First-principles data

| Crystal | Space group | System | Functional | Remark | Result |
|---|---|---|---|---|---|
| ordered W<sub>0.75</sub>Mo<sub>0.25</sub>O<sub>3</sub> | No. 123 | - | PET-MAD-S 1.6 (machine-learned potential) | - | volume 13.7 Å³/atom |
| ordered Sc<sub>0.5</sub>Ga<sub>0.5</sub>N | No. 166 | ε_[11-20] = +3%, uniaxial | PBEsol | doubtful | mean electron mass 0.51 m_e |
| La<sub>2</sub>InFeO<sub>6</sub> | No. 148 | - | LDA | - | net moment 0.50 μB/atom |
| Cd<sub>2</sub>PI | No. 160 | - | PBE+D3(BJ) | without LO-TO splitting | top optical phonon 300 cm-1 |